{"compound": "FeB-type HfSi", "system": "niobium at the hafnium position (Nb_Hf), 1/16 substitution", "method": "r²SCAN", "a-axis lattice constant [Å]": 6.852, "unit-cell parameter b [Å]": 3.762, "cell length c [Å]": 5.217, "mean dopant-site bond length (CN = 7) [Å]": 2.716, "relative change in volume per atom [%]": -0.671}
{"compound": "monoclinic ordered Mo0.5W0.5S2", "space_group": "C2/m", "system": "2D sheet, 2-layer", "method": "PBE+D3(BJ)", "VBM depth below vacuum [eV]": 5.36}
{"compound": "tetragonal BiAsF10", "space_group": "P4/m", "method": "PET-MAD-S 1.6 (machine-learned potential)", "remark": "doubtful: it includes the strain energy of another functional's geometry", "formation enthalpy [eV per atom]": -2.02}
{"compound": "Sc3InN4", "space_group": "R-3m", "method": "GGA-PBEsol", "a-axis lattice constant [Å]": 3.207, "cell length c [Å]": 31.09}
{"compound": "ilmenite-type MgGeO3", "system": "(0001)-oriented surface, 9.2 Å slab", "method": "GGA-PBEsol", "specific surface energy [J m-2]": 1.03}
{"compound": "rhombohedral Ta3SrC6", "space_group": "R3m", "method": "PET-MAD-S 1.6 (machine-learned potential)", "bulk modulus [GPa]": 175}
{"compound": "triclinic ordered Hf0.75Zr0.25O2", "space_group": "P1", "system": "neutral oxygen vacancy (V_O) (site 7 of 8), supercell of 24 atoms", "method": "revPBE", "computed maximum gap around the Fermi energy [eV]": 2.600, "computed electronic gap between occupied and empty levels [eV]": 1.107}
{"compound": "orthorhombic PbNaKPN", "space_group": "Pmm2", "method": "GGA-PBE", "D_calc [g/cm³]": 3.838, "average nearest-neighbor distance [Å]": 2.602, "mean bond length at the N site for 4-fold coordination [Å]": 2.394, "mean bond length at the P site for 4-fold coordination [Å]": 2.770}
{"compound": "hexagonal WNbS2Se2", "space_group": "P-6m2", "system": "iodine at the sulfur position (I_S), 1/8 substitution", "method": "GGA-PBEsol", "electronic DOS in a window of about ±0.4 eV centered on the Fermi energy [states/eV per atom]": 0.407}
{"compound": "monoclinic AlGa2In2P5", "space_group": "Cm", "system": "(010)-oriented surface, 5.9 Å slab", "method": "GGA-PBEsol", "specific surface energy [J m-2]": 0.84}
{"compound": "GeSiO4", "space_group": "Cmmm", "system": "N substituting for O (next to 2 Ge and 1 Si), 1 in 16", "method": "r²SCAN", "remark": "doubtful", "largest atomic spin magnetic moment [Bohr magnetons]": 0.604}
{"compound": "Hf2ZrVTiN5", "space_group": "Imm2", "method": "GGA-PBE", "remark": "doubtful: it includes the strain energy of another functional's geometry", "formation enthalpy [eV per atom]": -1.56}
{"compound": "rhombohedral BiAlO3", "space_group": "R-3", "system": "(11-20)-oriented surface, 10.1 Å slab", "method": "SevenNet-0 (machine-learned potential)", "specific surface energy [J m-2]": 0.62}
{"compound": "rhombohedral VLiO2", "space_group": "R-3m", "system": "(11-20)-oriented surface, 5.5 Å slab", "method": "GGA-PBEsol", "average nearest-neighbor distance [Å]": 1.889, "slab thickness d between the centres of the outermost atoms [Å]": 4.177, "min. internuclear distance [Å]": 1.816}
{"compound": "rock-salt PbSe", "space_group": "Fm-3m", "system": "neutral Pb vacancy, 32-atom cell", "method": "LDA", "net μ_spin per cell [Bohr magnetons]": 0.007, "largest atomic spin magnetic moment [Bohr magnetons]": 0.001}
{"compound": "Ti2PdNiSi2", "space_group": "Pmc21", "method": "MACE-MPA-0 (machine-learned potential)", "bulk modulus [GPa]": 158}